First-principles data

According to rev-vdW-DF2, the band of the O-H stretch of weakly hydrogen-bonded OH bonded to Si (2 modes per cell) at the reacting site before the step O-HfCl3* + MeNH2 → O-HfCl2(NHMe)* + HCl (earlier: HfCl4 binds at O-H and loses Cl as HCl) on α-cristobalite SiO2(101) with 4.9 single silanols per nm² (1.6 nm² cell) (remark: such values missed their lab check in r2SCAN+rVV10) has a harmonic freq. (intensity-weighted avg.) of 3644 cm⁻¹.